CsRbPtCl3Br3 [R3m] / GGA-PBE / ρ 4.128 g/cm^3 / average nearest-neighbor distance 2.722 Å / cell length a 7.541 Å / lattice constant c 18.61 Å / average nearest-neighbor distance around Rb (CN = 12) 3.788 Å / average nearest-neighbor distance around Cs (CN = 12) 3.788 Å